First-principles data

a-SiO2 (4.1 OH/nm²), N atom (bonded to 3 C; one of 2 alike) of intact adsorbed 1,3-dimethylimidazol-2-ylidene, surface coverage 0.69 nm⁻²; HSE06 ΔSCF on r2SCAN+rVV10 geometries (remark: not checked against measurements; one small patch, and a learned potential made the glass; the surface is metastable, as it has a lower form; at best metastable, as a reacted form is lower); core-level N 1s binding-energy shift (relative to N bonded to 3 C in gaseous IMe): 1.44 eV
a-Si3N4 surface at coverages of 4.3 nm⁻² for NH2 and 4.3 nm⁻² for NH, N atom (bonded to 2 C and Hf, and to Si of the surface) of intact adsorbed Hf(NMe2)4, surface coverage 0.86 nm⁻²; r2SCAN ΔSCF on r2SCAN+rVV10 geometries (remark: not checked against measurements; one small patch, and a learned potential made the glass; the surface is metastable, as it has a lower form; a bond of the surface opens); N 1s BE shift from N attached to 2 C and one Hf in TDMAHf vapor: 0.61 eV; initial-state N 1s binding energy shift (vs. N bound to 2 C and Hf in gaseous TDMAH): 1.54 eV; electronic relaxation contribution to the nitrogen 1s core-electron binding energy shift relative to N bound to 2 C and Hf in gas-phase Hf[N(CH3)2]4: -0.93 eV
Al0.25Ga0.75N with Si3N4 films on its polar faces, N atom (bonded to 1 Si at 1.75 Å and 3 Ga at 1.93 to 2.02 Å; 0.8 Å into the Al0.25Ga0.75N from the interface at the N face (000-1) of Al0.25Ga0.75N) in a stack; r2SCAN ΔSCF on HSE06 geometries (remark: atoms' shifts narrowly missed their lab check; one small model of the interface); N 1s BE shift (reference: mean peak position inside the Al0.25Ga0.75N): 0.60 eV
uncovered (111) face of rhodium, N atom (in C6H18N3Sn; bonded to 2 C and Sn, and to Rh of the surface; one of 2 alike) of reacted Sn(NMe2)4 (split into C6H18N3Sn (on Rh) and C2H6N (on Rh)), surface coverage 1.01 nm⁻²; PBEsol ΔSCF on r2SCAN+rVV10 geometries (remark: not checked against measurements; other products may be lower); N 1s core-level shift (CLS) from N bonded to 2 C and one Sn in the isolated Sn(NMe2)4 molecule, aligned to the vacuum level by adding the adsorbate-free slab's work function: 0.25 eV
α-gallium(III) nitride, Sb(N), charge 0, atom: N with 4 Ga at 1.96 to 1.97 Å, 5.1 Å from the defect; r2SCAN ΔSCF (remark: such values missed their lab check); N 1s XPS chemical shift relative to the defect-free host: 0.05 eV; initial-state contribution to the N 1s core-level shift relative to the perfect crystal: 0.12 eV; final-state contribution to the N 1s core-level shift relative to the perfect crystal: -0.07 eV
model 2 of the SiO2/Si3N4 interface, N atom (bonded to 1 N at 1.55 Å and 2 Si at 1.69 to 1.78 Å; 0.0 Å from the defect's centre; 5.3 Å into the amorphous Si3N4 from the interface) at an N dangling bond (backed by two Si) (charge +1; 5.3 Å into the amorphous Si3N4 from the interface) in a stack; r2SCAN ΔSCF on HSE06 geometries (remark: atoms' shifts narrowly missed their lab check; one small model of the interface); N 1s chemical shift from the average binding energy in the bulk-like region of the amorphous Si3N4 in the absence of the defect: 2.07 eV
uncovered, distorted (100) face of TaN in its cubic phase, N atom (bonded to N, and to Ta of the surface) of intact adsorbed N2O, surface coverage 0.65 nm⁻²; PBEsol ΔSCF on r2SCAN+rVV10 geometries (remark: not checked against measurements; the thin slab distorts; the surface is metastable, as it has a lower form; the slab is probably too thin, so it may be 0.4 eV off; at best metastable, as a reacted form is lower); N 1s binding energy shift relative to N bonded to N in gas-phase N2O, after adding the work function of the adsorbate-free surface: -7.62 eV
uncovered (110) face of molybdenum, N atom (in NH2; bonded to 2 H, and to 2 Mo of the surface) of the adsorbed product of the step NH3 → NH2* + H* (NH3 dissociates at a bond to H), surface coverage 0.89 nm⁻²; PBEsol ΔSCF on r2SCAN+rVV10 geometries (remark: not checked against measurements; the product may have lower forms); N 1s binding energy shift relative to N bonded to 3 H in gas-phase NH3, with the work function of the adsorbate-free surface added: -2.65 eV
pristine (110) facet of rutile-type TiO2, N atom (in C2H6N; bonded to 2 C, and to Ti of the surface) of the adsorbed product of the step SiMe3(NMe2) → SiMe3* + NMe2*, surface coverage 0.87 nm⁻²; PBEsol ΔSCF on r2SCAN+rVV10 geometries (remark: not checked against measurements; the product may have lower forms); N 1s core-level shift relative to N bonded to 2 C and one Si in gas-phase SiMe3(NMe2): -0.28 eV
bare NiAl(110) surface, N atom (bonded to 2 C, and to Al of the surface) of intact adsorbed pyridine, surface coverage 1.08 nm⁻²; PBEsol ΔSCF on r2SCAN+rVV10 geometries (remark: not checked against measurements); core-level N 1s binding-energy shift (relative to N bonded to 2 C in gaseous pyridine, after adding the adsorbate-free surface's work function): -0.46 eV
wurtzite aluminum nitride in P63mc, V(N)-H(i) complex, charge -2, atom: N with 4 Al at 1.83 to 1.95 Å, 2.3 Å from the defect; PBEsol ΔSCF on r2SCAN geometries (remark: such values missed their lab check); N 1s XPS chemical shift relative to the defect-free host: -1.49 eV
uncovered (111) face of aluminum, N atom (in C6H18HfN3; bonded to 2 C and Hf; one of 2 alike) of the adsorbed product of the step Hf(NMe2)4 → Hf(NMe2)3* + NMe2*, surface coverage 0.91 nm⁻²; RPBE ΔSCF on r2SCAN+rVV10 geometries (remark: not checked against measurements; the product may have lower forms; the hole is probably overscreened in this small cell); work-function-corrected N 1s BE shift (adsorbate-free surface Φ added) relative to N bonded to 2 C and Hf in gas-phase TDMAHf: -0.68 eV
bare amorphous InGaZnO4, N atom (bonded to 2 C and Ta; one of 3 alike) of intact adsorbed Ta(NMe2)5, coverage 0.86 per nm²; HSE06 ΔSCF on r2SCAN+rVV10 geometries (remark: not checked against measurements; one small patch, and a learned potential made the glass; partly dissociated, with a bond stretched by over 18%; at best metastable, as a reacted form is lower; a bond of the surface opens); core-level N 1s binding-energy shift (relative to N bonded to 2 C and Ta in gaseous Ta(NMe2)5, 1.45, 1.45 and 2.04 Å from its heavy neighbours): 0.68 eV
bare Cu(111), N atom (bonded to 2 C and Si, and to Cu of the surface; one of 2 alike) of intact adsorbed SiMe2(NMe2)2, coverage 1.14 per nm²; RPBE ΔSCF on r2SCAN+rVV10 geometries (remark: not checked against measurements; the hole is probably overscreened in this small cell); N 1s core-level shift relative to N bonded to 2 C and Si in gas-phase SiMe2(NMe2)2 after adding the work function of the adsorbate-free surface: 0.43 eV
a-HfO2 (6.7 F/nm²), N atom (bonded to 2 H and C, and to Hf of the surface) of intact adsorbed aniline, surface coverage 0.84 nm⁻²; PBEsol ΔSCF on r2SCAN+rVV10 geometries (remark: not checked against measurements; one small patch, and a learned potential made the glass; the surface is metastable, as it has a lower form); N 1s CLS vs. N bonded to 2 H and C in gaseous benzenamine: 1.21 eV
uncovered (110) face of tungsten, N atom (in C8H23HfN4; bonded to 2 C and Hf, and to W of the surface; one of 3 alike) of reacted Hf(NMe2)4 (split into C8H23HfN4 (on W) and H (on W)), surface coverage 0.88 nm⁻²; r2SCAN ΔSCF on r2SCAN+rVV10 geometries (remark: not checked against measurements; other products may be lower); work-function-corrected N 1s BE shift (adsorbate-free surface Φ added) relative to N bonded to 2 C and Hf in gas-phase TDMAHf: 0.78 eV; initial-state contribution to ΔE_B(N 1s), referred to the vacuum level by adding the adsorbate-free slab's work function, relative to the N site with one Hf and 2 C neighbors in Hf[N(CH3)2]4(g): 2.91 eV; final-state (screening) part of the N 1s shift (relative to N bonded to 2 C and Hf in gaseous Hf(NMe2)4, after adding the adsorbate-free surface's work function): -2.13 eV
uncovered (0001) face of ruthenium, N atom (in C4H12N2Si; bonded to 2 C and Si) of reacted SiH2(NMe2)2 (split into C4H13N2Si (on Ru) and H (on Ru)), surface coverage 0.99 nm⁻²; r2SCAN ΔSCF on r2SCAN+rVV10 geometries (remark: not checked against measurements; other products may be lower); core-level N 1s binding-energy shift (relative to N bonded to 2 C and Si in gaseous SiH2(NMe2)2, after adding the adsorbate-free surface's work function): -0.76 eV; initial-state part of the N 1s shift (relative to N bonded to 2 C and Si in gaseous SiH2(NMe2)2, after adding the adsorbate-free surface's work function): 1.42 eV; final-state (screening) part of the N 1s shift (relative to N bonded to 2 C and Si in gaseous SiH2(NMe2)2, after adding the adsorbate-free surface's work function): -2.18 eV
germanium-I, N(Ge)-P(Ge) complex, at the measured lattice, charge 0, atom: N with 3 Ge at 1.94 Å, part of the defect; r2SCAN ΔSCF (remark: such values missed their lab check; one k-point can split like atoms by about 0.3 eV); N 1s core-level binding energy shift relative to substitutional N on the Ge site in charge state -1: 0.31 eV; initial-state N 1s binding-energy shift with respect to the N_Ge defect with charge -1: 0.22 eV; final-state relaxation contribution to the N 1s BE shift (reference: N on the Ge sublattice at charge -1): 0.09 eV
Ir(111) with one fcc-bound O atom per four top-layer Ir atoms (2×2 periodicity), N atom (in C6H19N3Si; bonded to 2 C and Si) of reacted SiH(NMe2)3 (rearranged), surface coverage 0.98 nm⁻²; PBEsol ΔSCF on r2SCAN+rVV10 geometries (remark: not checked against measurements; other products may be lower; the hole is probably overscreened in this small cell); ΔBE(N 1s) vs. N bonded to 2 C and Si in SiH(NMe2)3(g) (adsorbate-free surface work function added): 1.36 eV
hydroxylated monoclinic ZrO2(-111) surface (4.5 bridging OH/nm²), N atom (bonded to 2 H and C, and to Zr of the surface; donating an H bond to O) of intact adsorbed aniline, surface coverage 0.75 nm⁻²; HSE06 ΔSCF on r2SCAN+rVV10 geometries (remark: not checked against measurements; a bond of the surface opens); N 1s CLS vs. N bonded to 2 H and C in gaseous benzenamine: -0.82 eV
amorphous Al2O3 with 7.2 OH per nm², N atom (in C12H33HfN4; bonded to 2 C and Hf; one of 3 alike) of reacted Hf(NEtMe)4 (turned into C12H33HfN4 (with H from the slab, on O)), coverage 0.45 per nm²; r2SCAN ΔSCF on r2SCAN+rVV10 geometries (remark: not checked against measurements; one small patch, and a learned potential made the glass; the surface is metastable, as it has a lower form; other products may be lower); change in N 1s binding energy from its value for N bonded to 2 C and one Hf in tetrakis(ethylmethylamido)hafnium(IV) vapour: 0.15 eV; initial-state N 1s binding energy shift with respect to N bound to 2 C and Hf in gaseous TEMAH: 0.73 eV; final-state contribution to the N 1s core-level shift relative to N bonded to 2 C and Hf in gas-phase Hf(NEtMe)4: -0.58 eV
commensurately strained Al0.25Ga0.75N on (0001) GaN, mean line of the regular N atoms inside the Al0.25Ga0.75N in a stack; PBEsol ΔSCF on HSE06 geometries (remark: one small model of the interface; the alloy is an ordered stand-in; includes this model's interface dipole); N 1s BE shift (reference: mean peak position inside the GaN): -0.06 eV
Si(100)-(2×1), with one Cl on each dimer atom, N atom (in C2H6N; bonded to 2 C, and to Si of the surface; N-C 1.46 Å, N-surface Si 1.71 Å) of reacted Sn(NMe2)4 (split into C4H12Cl2N2Sn (with Cl2 from the slab, with no bond to the surface) and 2 × C2H6N (on Si)), coverage 0.85 per nm²; HSE06 ΔSCF on r2SCAN+rVV10 geometries (remark: not checked against measurements; other products may be lower); N 1s XPS peak shift in binding energy, referenced to the N site bonded to 2 C and Sn in the gas-phase TDMASn precursor: -0.07 eV
4H-silicon carbide, N(i)-N(i) complex, 4H polytype, charge 0, on the C site with 4 Si at 1.89 Å, atom: N with 1 C at 1.43 Å and 2 Si at 1.65 to 1.70 Å, part of the defect; r2SCAN ΔSCF (remark: such values missed their lab check); N 1s core-level binding energy shift relative to substitutional N on the C site in charge state +1: -2.23 eV; initial-state N 1s binding-energy shift with respect to the N_C defect with charge +1: -2.66 eV; final-state relaxation contribution to the N 1s BE shift (reference: N on the C sublattice at charge +1): 0.43 eV
SiO2-on-GaN heterostructure with (1-100) substrate orientation, N atom (bonded to 4 Ga at 1.94 to 1.96 Å; 6.2 Å into the GaN from the interface) in a stack; PBEsol ΔSCF on HSE06 geometries (remark: atoms' shifts narrowly missed their lab check; one small model of the interface); N 1s BE shift (reference: mean peak position inside the GaN): -0.01 eV; N 1s core-level shift in the initial-state approximation, referenced to the mean line inside the GaN: -0.01 eV; final-state contribution to the N 1s core-level shift relative to the mean line inside the GaN: 0.00 eV
TiN(001)/a-HfO2/TiN(001) (+5.2 O/nm²), N atom (bonded to 5 Ti at 2.06 to 2.10 Å; 3.0 Å from the defect's centre; 4.3 Å into the electrode from the electrode's outer plane) at an N vacancy (4.3 Å into the electrode from the electrode's outer plane) in a stack; LAK ΔSCF on r2SCAN geometries (remark: atoms' shifts narrowly missed their lab check; one small model of the interface; the stack has a lower, rebuilt form; includes a wider rearrangement of the stack); N 1s binding energy shift with respect to the same atom without the defect: -0.69 eV
zinc-blende boron nitride, Si(B)-H(i) complex, charge 0, atom: N with 3 B at 1.52 to 1.60 Å and 1 Si at 1.71 Å, 1.7 Å from the defect; HSE06 ΔSCF on r2SCAN geometries (remark: such values missed their lab check); N 1s XPS chemical shift relative to the defect-free host: -0.27 eV
Si2N2O/Si(001), N atom (bonded to 3 Si at 1.67 to 1.80 Å; 4.6 Å into the amorphous Si2N2O from the interface) in a stack; r2SCAN ΔSCF on HSE06 geometries (remark: atoms' shifts narrowly missed their lab check; one small model of the interface); nitrogen 1s binding energy minus its average over the interior of the amorphous Si2N2O layer: 0.38 eV